r²SCAN run on Cu8 Ni1 Zn3 in Pm finished: V/N = 11.8 Å^3/atom
r2SCAN+rVV10 run on Br1 Cl6 Nb3 S1 in P3m1 finished: V/N = 22.6 Å^3/atom